Simulation summary

We ran r2SCAN meta-GGA on the (170) surface of CaRhIn2 (space group Cmcm) and found that its work function is 3.32 eV.